DFT results

FeO (Pm3̄m) by r2SCAN+U → ΔE_f -1.09 eV atom⁻¹ [observed: FeO (wüstite, Fm-3m): formation enthalpy = -272 kJ/mol, or -1.41 eV/atom (298.15 K, actual composition about Fe0.95O)]